MACE-MPA-0 (machine-learned potential) gives monoclinic AlAs$_2$GaIn$_4$P$_4$ [Cm] an arithmetic mean of the Voigt and Reuss shear moduli of 28.70 GPa, an E$_{VRH}$ of 75.40 GPa, a maximum zone-centre phonon frequency ω$_{max}$ of the modelled cell of 399.4 cm⁻¹, an energy relative to the composition-weighted average of In$_5$GaP$_4$As$_2$ and Al$_5$GaP$_4$As$_2$ in their Cm forms of 18.68 meV per atom, a ν (Hill average) of 0.313 and a H$_V$ (empirical estimate) of 4.334 GPa.